With r2SCAN meta-GGA, we obtain for AuPtYZn (space group R3m) an electric field gradient V$_{zz}$ at Y of -4.44 ×10²¹ V/m², an EFG asymmetry (Y) of 0.00, an electric field gradient V$_{zz}$ at Zn of 7.68 ×10²¹ V/m², an EFG asymmetry (Zn) of 0.00, a Zn quadrupolar coupling constant C$_Q$ (absolute value) of 22.7 MHz and a highest NQR transition frequency for Zn of 6.80 MHz. Calculations on IrPtSn$_2$ (space group P$\bar{3}$m1) with r2SCAN meta-GGA yield a reflectance (λ = 450 nm) of 45 %, a reflectance (λ = 550 nm) of 54 %, a reflectance (λ = 633 nm) of 57 % and a reflectance (λ = 650 nm) of 58 %.